{"compound": "Ga(001) grown on Pd3Sn(110)", "method": "r²SCAN+rVV10", "ideal work of separation (W_sep) [J/m2]": 3.08, "shortest nearest-neighbor distance across the interface [angstrom]": 2.46, "ΔΦ (Ga relative to Pd3Sn) [eV]": -0.06}
{"compound": "crystalline Re3Hf/ZrO2 gate stack, with 4.5 interfacial O atoms per nm²", "method": "r²SCAN with HSE06 band edges", "remark": "a learned potential made the glass; doubtful", "φ_Bp [eV]": 3.748}